Computed values

According to DFT (PBE), Rb2LaLuS4 (C2/m) has a mean bond length between the Rb site and its 6 nearest neighbours of 3.368 Å.